- CuPbGeAs3 (space group P1): r2SCAN meta-GGA mean distance from Pb to its 4 nearest neighbours 2.743 Å
- PbZr2Ca2GeO10 (space group No. 1): r2SCAN meta-GGA mean distance from Pb to its 4 nearest neighbours 2.088 Å
- PbSnCs4Sb4 (space group No. 23): HSE06 hybrid DFT mean distance from Pb to its 4 nearest neighbours 2.920 Å
- Pb3SrO4 (space group No. 6): r²SCAN+rVV10 mean distance from Pb to its 4 nearest neighbours 2.360 Å, mean distance from Sr to its 4 nearest neighbours 2.554 Å